When the Fe2PtPd (110) surface in #47 (6.5 Å film) is calculated with revPBE, the work function is 4.72 eV.
We ran PBE on the Pb3Ge2Si (11-20) surface in #156 (9.0 Å film) and found that its work function is 4.23 eV.
When a 2D sheet of ScVTe10 in #38 (2 layers) is calculated with PBE+D3(BJ) (remark: doubtful), the work function is 4.80 eV.
When the rock salt InN (001) surface (4.6 Å film) is calculated with PBE, the work function is 4.24 eV.